Relaxed structures from a DFT study of interstitial Li at the Si core of the Frank partial of vacancy type in SiC (P63mc)

They can include metastable forms and reference structures, such as a clean host or a free molecule. Learned potentials proposed many of the starting structures, and made any amorphous part.

The defect in the dipole's cell (C360LiSi360, charge +3), relaxed in r2SCAN:
721
Lattice="15.9459 -19.0004 0.0069 16.0182 19.0004 0.1043 0 0 12.3107" pbc="T T T"
C 15.929 -9.079 0.031
Si 19.465 -8.44 0.047
C 14.186 -6.494 0.048
C 21.248 -8.993 0.05
C 19.469 -6.553 0.065
Si 15.97 -5.935 0.062
Si 21.218 -5.879 0.071
C 16.018 -4.064 0.092
C 21.227 -4.013 0.087
C 10.703 -3.71 0.063
Si 17.776 -3.443 0.095
Si 22.95 -3.35 0.094
Si 12.541 -3.338 0.094
C 17.858 -1.568 0.125
C 23.053 -1.481 0.132
Si 16.115 -0.937 0.139
Si 21.275 -0.938 0.124
C 21.22 0.9 0.115
Si 19.491 1.554 0.127
C 8.988 2.866 0.117
C 24.689 3.125 0.098
C 14.288 3.41 0.148
C 19.48 3.421 0.114
Si 10.731 3.746 0.147
Si 21.231 3.993 0.095
Si 16.022 4.058 0.133
C 10.687 5.607 0.111
Si 7.12 5.747 0.066
C 16.006 5.931 0.111
Si 12.453 6.375 0.111
Si 17.763 6.573 0.102
C 7.125 7.657 0.065
C 12.464 8.257 0.094
C 17.765 8.464 0.086
Si 10.656 8.68 0.086
Si 15.988 9.076 0.087
C 10.657 10.571 0.069
C 12.684 -1.513 0.171
Si 10.975 -0.87 0.224
C 16.119 0.929 0.166
Si 14.38 1.55 0.19
C 11.04 0.919 0.283
Si 24.289 1.366 0.276
Si 9.221 1.025 0.392
Si 6.364 0.231 1.225
C 7.995 -3.319 1.409
Si 4.465 -2.306 1.427
C 4.499 -0.357 1.355
Si 0.828 0.329 1.449
C 16.795 -16.752 1.486
C 18.621 -14.199 1.526
C 13.235 -14.042 1.516
Si 15.04 -13.484 1.526
C 15.038 -11.574 1.548
C 9.729 -11.105 1.526
Si 13.282 -10.826 1.543
C 7.941 -8.389 1.507
Si 11.508 -8.15 1.542
C 6.162 -5.675 1.481
Si 7.967 -5.224 1.466
C 2.631 -2.902 1.458
C 25.348 0.388 1.513
C 6.353 2.286 1.482
Si 2.683 2.882 1.479
Si 20.413 -13.516 1.55
C 20.4 -11.587 1.575
Si 18.607 -10.997 1.564
C 18.593 -9.099 1.58
C 13.259 -8.939 1.558
C 23.922 -8.742 1.603
Si 16.823 -8.461 1.576
Si 22.112 -8.312 1.596
C 16.835 -6.572 1.598
C 22.11 -6.44 1.608
C 11.512 -6.27 1.557
Si 18.597 -5.944 1.607
Si 13.33 -5.835 1.588
Si 23.857 -5.733 1.614
C 18.632 -4.068 1.63
C 13.389 -3.987 1.629
C 23.835 -3.907 1.618
Si 15.169 -3.421 1.636
Si 20.373 -3.414 1.634
Si 9.813 -3.011 1.605
Si 25.477 -3.013 1.631
C 29.13 -2.945 1.601
Si 24.15 -1.15 1.627
C 30.921 -0.31 1.581
Si 27.297 0.57 1.608
Si 22.147 1.539 1.586
C 27.382 2.52 1.606
Si 29.218 3.041 1.611
Si 8.04 3.309 1.63
C 22.075 3.376 1.64
Si 23.849 3.834 1.614
C 8.029 5.221 1.617
C 23.926 5.657 1.627
C 18.638 5.931 1.641
Si 25.745 6.007 1.617
Si 9.775 6.097 1.642
Si 15.119 6.537 1.647
Si 20.409 6.508 1.631
C 9.794 7.985 1.627
Si 7.98 8.373 1.606
C 15.119 8.425 1.629
C 20.416 8.388 1.62
Si 23.989 8.727 1.618
Si 13.325 8.939 1.629
Si 18.652 9.077 1.621
C 13.314 10.846 1.612
C 18.64 10.976 1.608
Si 11.506 11.295 1.605
Si 22.199 11.417 1.606
Si 16.858 11.629 1.608
C 11.489 13.231 1.592
C 16.842 13.555 1.594
Si 13.228 14.064 1.6
Si 18.643 14.172 1.585
Si 15.001 16.744 1.581
C 15.266 -1.557 1.676
C 20.461 -1.547 1.671
Si 13.539 -0.917 1.707
Si 18.704 -0.94 1.669
C 13.563 0.925 1.738
C 18.712 0.928 1.692
Si 16.956 1.564 1.698
C 11.676 3.322 1.697
C 16.893 3.438 1.672
Si 13.404 3.991 1.683
Si 18.633 4.058 1.658
C 13.368 5.843 1.653
C 9.944 -1.179 1.792
Si 11.823 1.507 1.796
C 8.761 -0.069 2.042
C 7.282 -0.562 2.613
Si 7.182 -2.511 2.904
Si 3.582 0.307 2.929
C 14.056 -16.691 3.033
Si 15.895 -16.091 3.033
Si 8.842 -7.848 3.045
C 8.827 -5.952 3.022
Si 5.313 -4.947 3.013
C 5.346 -3.004 2.975
C 1.729 -0.325 2.976
C 3.593 2.238 3.008
Si 5.413 2.909 3.03
C 15.917 -14.173 3.058
Si 17.721 -13.553 3.069
Si 12.382 -13.304 3.062
C 17.715 -11.638 3.096
C 12.373 -11.399 3.078
Si 15.942 -10.969 3.092
Si 21.263 -10.887 3.123
Si 10.632 -10.569 3.069
C 15.93 -9.078 3.109
C 21.248 -8.997 3.13
C 10.594 -8.684 3.075
Si 14.172 -8.37 3.102
Si 19.467 -8.439 3.125
Si 24.796 -8.05 3.147
C 14.187 -6.494 3.125
C 19.473 -6.549 3.143
C 24.798 -6.173 3.148
Si 15.971 -5.934 3.14
Si 21.225 -5.876 3.149
Si 10.655 -5.573 3.095
Si 26.519 -5.283 3.15
C 10.702 -3.71 3.14
C 26.494 -3.332 3.146
Si 28.174 -2.349 3.136
C 28.114 -0.266 3.116
Si 30.007 0.362 3.126
Si 24.772 1.228 3.07
C 24.652 3.032 3.138
C 5.385 4.872 3.082
Si 7.119 5.747 3.143
C 7.125 7.656 3.142
C 10.662 10.566 3.146
C 21.301 10.848 3.146
C 15.973 10.981 3.15
Si 19.536 11.587 3.144
C 14.148 13.491 3.14
C 19.527 13.507 3.127
Si 15.935 14.181 3.133
C 15.91 16.116 3.12
Si 17.741 16.748 3.102
C 16.019 -4.064 3.169
C 21.244 -4.002 3.163
Si 17.777 -3.442 3.172
Si 12.54 -3.338 3.171
Si 22.978 -3.344 3.162
C 17.856 -1.567 3.201
C 12.682 -1.513 3.247
C 23.155 -1.429 3.171
Si 16.115 -0.938 3.215
Si 21.357 -0.916 3.192
C 16.125 0.928 3.234
C 21.407 0.927 3.227
Si 19.583 1.562 3.219
C 8.987 2.866 3.194
Si 26.569 3.323 3.159
C 14.29 3.41 3.224
C 19.494 3.423 3.199
Si 10.731 3.746 3.224
Si 21.239 3.996 3.193
Si 16.025 4.058 3.208
C 26.582 5.225 3.157
C 10.687 5.607 3.188
C 16.007 5.931 3.186
C 21.274 5.851 3.175
Si 23.064 6.343 3.162
Si 12.454 6.374 3.189
Si 17.764 6.573 3.178
C 23.073 8.208 3.158
C 12.466 8.255 3.171
C 17.766 8.464 3.163
Si 10.658 8.678 3.163
Si 21.315 8.962 3.157
Si 15.988 9.076 3.165
Si 14.175 11.544 3.15
Si 10.973 -0.87 3.301
Si 14.384 1.55 3.262
C 11.038 0.918 3.359
Si 9.22 1.025 3.47
Si 6.363 0.231 4.303
C 4.498 -0.357 4.433
Si 7.967 -5.224 4.544
C 7.995 -3.319 4.486
C 2.631 -2.902 4.536
Si 4.464 -2.306 4.505
Si 0.81 0.326 4.527
C 16.791 -16.753 4.564
C 18.62 -14.201 4.604
C 13.234 -14.043 4.594
Si 15.038 -13.485 4.601
Si 20.411 -13.518 4.628
C 15.038 -11.574 4.624
C 9.726 -11.105 4.605
Si 18.607 -10.997 4.641
Si 13.282 -10.826 4.621
C 13.259 -8.938 4.633
C 7.942 -8.386 4.585
Si 11.508 -8.149 4.62
C 11.512 -6.27 4.634
C 6.161 -5.675 4.559
C 25.345 0.414 4.607
C 6.352 2.286 4.559
Si 2.678 2.88 4.557
C 20.4 -11.589 4.653
C 18.593 -9.098 4.658
C 23.921 -8.748 4.682
Si 16.824 -8.46 4.654
Si 22.113 -8.312 4.674
C 16.836 -6.57 4.675
C 22.112 -6.44 4.685
Si 18.6 -5.941 4.684
Si 13.33 -5.835 4.665
Si 23.859 -5.727 4.688
C 18.637 -4.064 4.704
C 13.388 -3.987 4.706
C 23.842 -3.899 4.691
Si 15.168 -3.421 4.712
Si 20.382 -3.406 4.704
Si 9.813 -3.011 4.683
Si 25.496 -2.996 4.692
C 29.113 -2.934 4.674
C 15.262 -1.557 4.749
C 20.487 -1.537 4.721
Si 24.229 -1.132 4.69
Si 18.718 -0.939 4.732
C 30.908 -0.307 4.657
Si 27.262 0.519 4.662
C 18.723 0.928 4.747
C 27.378 2.513 4.682
Si 29.207 3.033 4.682
Si 8.04 3.309 4.708
C 16.892 3.438 4.746
C 22.081 3.357 4.744
Si 23.856 3.798 4.708
Si 18.63 4.059 4.737
C 8.029 5.221 4.694
C 23.928 5.636 4.686
C 13.369 5.842 4.73
C 18.636 5.932 4.718
Si 25.744 6.006 4.704
Si 9.776 6.097 4.72
Si 15.12 6.536 4.723
Si 20.404 6.517 4.709
C 9.795 7.984 4.705
Si 7.98 8.37 4.684
C 15.121 8.423 4.707
C 20.413 8.394 4.697
Si 23.989 8.732 4.696
Si 13.327 8.937 4.707
Si 18.65 9.079 4.699
C 13.317 10.841 4.691
C 18.639 10.977 4.686
Si 11.51 11.291 4.686
Si 22.198 11.418 4.683
Si 16.857 11.63 4.686
C 11.495 13.215 4.679
C 16.841 13.555 4.672
Si 13.22 14.078 4.676
Si 18.642 14.172 4.663
Si 14.984 16.751 4.658
Si 13.536 -0.917 4.782
C 13.562 0.925 4.809
Si 16.962 1.564 4.759
C 11.676 3.323 4.773
Si 13.404 3.99 4.759
C 9.944 -1.179 4.87
Si 11.822 1.507 4.871
Si 22.183 1.519 4.887
C 8.761 -0.069 5.119
C 7.282 -0.561 5.691
Si 7.182 -2.511 5.981
C 1.729 -0.326 6.05
Si 3.582 0.307 6.005
Si 24.466 1.269 6.044
C 14.048 -16.694 6.111
Si 15.889 -16.093 6.108
C 15.915 -14.174 6.135
Si 17.719 -13.554 6.146
Si 12.382 -13.295 6.136
Si 10.634 -10.568 6.147
Si 8.842 -7.848 6.124
C 8.827 -5.952 6.101
Si 5.313 -4.947 6.091
C 5.346 -3.004 6.053
C 3.593 2.237 6.085
Si 5.413 2.909 6.108
C 17.715 -11.639 6.173
C 12.38 -11.39 6.156
Si 15.941 -10.97 6.168
Si 21.263 -10.887 6.2
C 15.93 -9.078 6.186
C 21.248 -8.998 6.207
C 10.595 -8.683 6.153
Si 14.172 -8.37 6.179
Si 19.467 -8.439 6.202
Si 24.796 -8.05 6.223
C 14.187 -6.494 6.202
C 19.473 -6.549 6.22
C 24.799 -6.175 6.222
Si 15.97 -5.934 6.216
Si 21.225 -5.874 6.224
Si 10.655 -5.573 6.173
Si 26.517 -5.279 6.225
C 16.018 -4.064 6.245
C 21.242 -4.002 6.236
C 10.703 -3.71 6.218
Si 17.776 -3.442 6.244
Si 12.54 -3.338 6.249
Si 22.976 -3.329 6.226
C 26.492 -3.338 6.226
Si 28.162 -2.346 6.212
C 23.142 -1.417 6.221
C 28.074 -0.273 6.208
Si 29.983 0.36 6.195
C 24.698 3.088 6.217
Si 26.544 3.332 6.223
C 5.385 4.872 6.16
C 26.6 5.242 6.233
Si 7.119 5.747 6.222
C 21.267 5.859 6.248
Si 23.062 6.339 6.23
C 7.125 7.656 6.221
C 23.073 8.206 6.231
C 12.466 8.254 6.249
C 17.765 8.464 6.241
Si 10.658 8.678 6.242
Si 21.315 8.961 6.234
Si 15.988 9.077 6.242
C 10.662 10.565 6.227
C 21.301 10.847 6.224
C 15.972 10.982 6.228
Si 14.174 11.546 6.226
Si 19.536 11.587 6.222
C 14.146 13.494 6.215
C 19.527 13.506 6.204
Si 15.933 14.182 6.209
C 15.906 16.116 6.195
Si 17.739 16.748 6.177
C 17.855 -1.567 6.262
C 12.683 -1.513 6.324
Si 16.114 -0.937 6.283
Si 21.333 -0.92 6.272
C 16.121 0.929 6.299
Si 14.381 1.551 6.333
Si 19.512 1.555 6.312
C 8.988 2.866 6.271
C 14.288 3.41 6.3
C 19.477 3.424 6.278
Si 10.731 3.746 6.301
Si 21.222 4.008 6.271
Si 16.022 4.058 6.284
C 10.687 5.607 6.266
C 16.006 5.931 6.264
Si 12.454 6.373 6.266
Si 17.763 6.574 6.255
Si 10.973 -0.87 6.378
C 11.039 0.919 6.435
C 21.249 0.912 6.356
Si 9.22 1.025 6.547
Si 6.364 0.231 7.38
C 4.499 -0.357 7.509
C 16.792 -16.753 7.64
C 6.162 -5.675 7.637
Si 7.967 -5.224 7.622
C 7.996 -3.319 7.564
C 2.632 -2.902 7.611
Si 4.464 -2.306 7.581
Si 0.821 0.328 7.598
C 6.353 2.286 7.637
Si 2.68 2.881 7.633
C 18.62 -14.2 7.681
C 13.232 -14.044 7.671
Si 15.036 -13.486 7.677
Si 20.412 -13.517 7.706
C 15.038 -11.575 7.702
C 20.4 -11.587 7.731
C 9.728 -11.104 7.683
Si 18.607 -10.998 7.718
Si 13.284 -10.824 7.698
C 18.592 -9.099 7.735
C 13.259 -8.937 7.713
Si 16.822 -8.461 7.731
C 7.941 -8.389 7.663
Si 22.112 -8.311 7.75
Si 11.508 -8.149 7.698
C 11.512 -6.27 7.712
Si 13.33 -5.835 7.743
C 30.913 -0.309 7.722
C 25.229 0.449 7.687
Si 27.171 0.549 7.714
Si 29.195 3.033 7.749
C 16.842 13.555 7.749
Si 18.643 14.171 7.74
Si 14.986 16.745 7.732
C 23.921 -8.744 7.761
C 16.833 -6.573 7.753
C 22.11 -6.44 7.761
Si 18.595 -5.945 7.76
Si 23.857 -5.726 7.756
C 18.626 -4.072 7.779
C 13.389 -3.986 7.783
C 23.837 -3.906 7.757
Si 15.169 -3.421 7.789
Si 20.367 -3.42 7.774
Si 9.814 -3.011 7.761
Si 25.478 -2.98 7.753
C 29.113 -2.934 7.751
C 15.267 -1.556 7.825
C 20.444 -1.56 7.782
Si 24.191 -1.123 7.753
Si 18.69 -0.941 7.803
C 18.657 0.924 7.832
Si 16.927 1.564 7.841
C 27.365 2.514 7.752
Si 8.041 3.309 7.786
C 16.882 3.44 7.826
C 22.066 3.383 7.804
Si 23.854 3.825 7.75
Si 13.403 3.99 7.836
Si 18.622 4.062 7.815
C 8.029 5.22 7.772
C 23.925 5.656 7.759
C 13.368 5.843 7.808
C 18.634 5.934 7.797
Si 25.747 6.007 7.774
Si 9.776 6.097 7.798
Si 15.119 6.537 7.801
Si 20.404 6.514 7.789
C 9.795 7.984 7.783
Si 7.98 8.373 7.763
C 15.12 8.424 7.784
C 20.414 8.392 7.776
Si 23.989 8.726 7.773
Si 13.326 8.938 7.784
Si 18.65 9.079 7.777
C 13.315 10.843 7.768
C 18.64 10.976 7.764
Si 11.507 11.295 7.765
Si 22.199 11.417 7.761
Si 16.858 11.63 7.763
C 11.491 13.224 7.762
Si 13.22 14.076 7.752
C 9.946 -1.179 7.948
Si 13.539 -0.916 7.859
C 13.562 0.926 7.885
Si 11.823 1.507 7.947
Si 22.086 1.541 7.917
C 11.675 3.322 7.851
C 8.763 -0.069 8.197
C 7.283 -0.561 8.769
Si 24.256 1.352 9.027
C 5.346 -3.004 9.13
Si 7.182 -2.511 9.059
C 1.732 -0.325 9.126
Si 3.586 0.307 9.081
C 14.053 -16.688 9.184
Si 15.903 -16.086 9.183
C 15.917 -14.172 9.213
Si 17.722 -13.552 9.223
Si 12.377 -13.297 9.208
C 12.379 -11.393 9.233
Si 15.941 -10.971 9.245
Si 10.633 -10.57 9.224
C 10.595 -8.684 9.232
Si 8.842 -7.849 9.201
C 8.827 -5.952 9.178
Si 5.314 -4.947 9.168
C 23.056 -1.483 9.246
C 3.594 2.238 9.162
Si 5.415 2.91 9.185
C 5.385 4.872 9.237
C 17.715 -11.638 9.251
Si 21.263 -10.885 9.279
C 15.929 -9.08 9.264
C 21.248 -8.993 9.286
Si 14.171 -8.37 9.257
Si 19.465 -8.441 9.28
Si 24.793 -8.041 9.303
C 19.468 -6.553 9.298
C 14.186 -6.494 9.28
C 24.793 -6.158 9.304
Si 15.969 -5.935 9.294
Si 21.218 -5.88 9.299
Si 10.655 -5.572 9.251
Si 26.51 -5.268 9.302
C 16.016 -4.064 9.324
C 21.225 -4.016 9.312
C 10.704 -3.71 9.296
Si 17.774 -3.445 9.324
Si 12.541 -3.338 9.327
Si 22.948 -3.348 9.276
C 26.476 -3.301 9.301
Si 28.171 -2.361 9.285
C 17.851 -1.57 9.347
Si 21.273 -0.94 9.316
C 28.075 -0.271 9.253
Si 30.05 0.376 9.255
C 8.989 2.866 9.349
C 24.681 3.112 9.271
Si 26.519 3.322 9.267
Si 21.227 3.997 9.345
C 26.598 5.231 9.313
C 10.687 5.607 9.344
Si 7.12 5.747 9.299
C 16.004 5.932 9.343
C 21.268 5.851 9.332
Si 23.064 6.332 9.311
Si 12.454 6.374 9.344
Si 17.761 6.575 9.334
C 7.125 7.657 9.299
C 23.073 8.201 9.312
C 12.464 8.256 9.326
C 17.765 8.465 9.319
Si 10.656 8.68 9.319
Si 21.316 8.96 9.313
Si 15.988 9.076 9.32
C 10.658 10.57 9.304
C 21.302 10.847 9.302
C 15.973 10.981 9.305
Si 14.176 11.543 9.302
Si 19.537 11.586 9.299
C 14.15 13.489 9.289
C 19.528 13.506 9.282
Si 15.937 14.179 9.285
C 15.912 16.115 9.269
Si 17.744 16.748 9.253
C 12.686 -1.512 9.403
Si 16.11 -0.937 9.366
C 16.104 0.929 9.386
C 21.179 0.895 9.383
Si 14.372 1.551 9.416
Si 19.465 1.553 9.374
C 14.284 3.411 9.379
C 19.474 3.423 9.355
Si 10.732 3.746 9.379
Si 16.017 4.059 9.363
Si 10.976 -0.87 9.456
C 11.042 0.919 9.514
Si 9.222 1.025 9.625
Si 6.366 0.231 10.458
C 7.996 -3.319 10.642
C 4.5 -0.357 10.587
C 16.795 -16.751 10.717
C 13.228 -14.045 10.749
C 7.941 -8.39 10.74
C 6.162 -5.675 10.715
Si 7.968 -5.224 10.699
C 2.632 -2.902 10.689
Si 4.465 -2.306 10.659
Si 0.833 0.329 10.677
C 6.353 2.286 10.714
Si 2.684 2.883 10.711
C 18.621 -14.199 10.759
Si 15.042 -13.486 10.756
Si 20.413 -13.516 10.783
C 15.036 -11.577 10.78
C 20.4 -11.587 10.808
C 9.726 -11.11 10.76
Si 18.607 -10.997 10.796
Si 13.282 -10.824 10.774
C 18.592 -9.1 10.813
C 13.259 -8.937 10.79
C 23.921 -8.741 10.837
Si 16.822 -8.462 10.809
Si 22.115 -8.303 10.828
Si 11.508 -8.149 10.775
C 16.832 -6.573 10.831
C 22.116 -6.424 10.84
C 11.512 -6.27 10.79
Si 18.594 -5.946 10.839
Si 13.33 -5.835 10.821
Si 23.862 -5.694 10.837
C 23.835 -3.84 10.842
Si 9.814 -3.011 10.838
Si 25.463 -2.91 10.806
C 29.131 -2.945 10.816
Si 23.879 -1.047 10.834
C 30.92 -0.306 10.803
Si 27.611 0.625 10.789
C 23.892 0.775 10.836
C 27.341 2.493 10.832
Si 29.233 3.047 10.832
Si 23.866 3.789 10.838
C 8.029 5.221 10.85
C 23.923 5.631 10.848
Si 7.979 8.374 10.839
C 13.314 10.846 10.845
C 18.64 10.976 10.841
Si 11.506 11.296 10.841
Si 22.199 11.417 10.839
Si 16.858 11.629 10.841
C 11.491 13.231 10.833
C 16.842 13.554 10.826
Si 13.23 14.062 10.825
Si 18.644 14.171 10.818
Si 15.003 16.743 10.807
C 18.627 -4.071 10.86
C 13.389 -3.986 10.862
Si 15.17 -3.421 10.869
Si 20.368 -3.422 10.857
C 15.268 -1.556 10.909
C 20.452 -1.559 10.877
Si 13.54 -0.916 10.94
Si 18.69 -0.943 10.889
C 18.65 0.922 10.913
Si 22.058 1.459 10.883
Si 16.922 1.563 10.923
Si 8.041 3.309 10.863
C 11.675 3.322 10.93
C 22.09 3.313 10.874
C 16.881 3.439 10.903
Si 13.403 3.991 10.916
Si 18.62 4.062 10.89
C 13.368 5.843 10.887
C 18.633 5.934 10.874
Si 25.744 5.998 10.85
Si 9.776 6.098 10.875
Si 15.119 6.537 10.88
Si 20.403 6.516 10.864
C 9.794 7.985 10.86
C 15.119 8.425 10.863
C 20.413 8.393 10.853
Si 23.989 8.725 10.851
Si 13.325 8.939 10.862
Si 18.65 9.079 10.855
C 9.946 -1.179 11.025
C 13.563 0.926 10.971
Si 11.823 1.507 11.029
C 8.763 -0.069 11.275
C 7.283 -0.561 11.846
Si 7.182 -2.511 12.137
Si 5.314 -4.947 12.246
C 5.346 -3.003 12.208
C 1.734 -0.324 12.206
Si 3.587 0.308 12.16
C 3.595 2.239 12.241
C 14.057 -16.689 12.265
Si 15.908 -16.085 12.265
C 15.917 -14.172 12.291
Si 17.723 -13.552 12.302
Si 12.381 -13.295 12.295
C 17.715 -11.638 12.329
C 12.379 -11.393 12.31
Si 15.941 -10.971 12.325
Si 10.633 -10.57 12.3
C 10.595 -8.684 12.308
Si 14.171 -8.371 12.336
Si 8.842 -7.849 12.278
C 8.827 -5.952 12.256
Si 10.655 -5.573 12.328
Si 5.415 2.91 12.263
C 5.386 4.873 12.315
C 15.912 16.116 12.349
Si 17.745 16.748 12.333
Si 21.263 -10.885 12.355
Si 24.793 -8.041 12.375
C 24.793 -6.155 12.375
Si 26.509 -5.27 12.371
C 26.478 -3.265 12.362
Si 28.233 -2.415 12.363
Li 26.074 -1.049 12.364
C 28.097 -0.264 12.354
Si 30.074 0.378 12.358
Si 26.531 3.327 12.398
C 26.602 5.232 12.388
C 21.271 5.847 12.398
Si 23.065 6.332 12.387
C 23.073 8.2 12.389
Si 21.316 8.959 12.39
C 21.302 10.846 12.38
C 15.973 10.981 12.383
Si 14.176 11.543 12.382
Si 19.537 11.586 12.377
C 14.15 13.49 12.369
C 19.527 13.506 12.36
Si 15.938 14.179 12.364
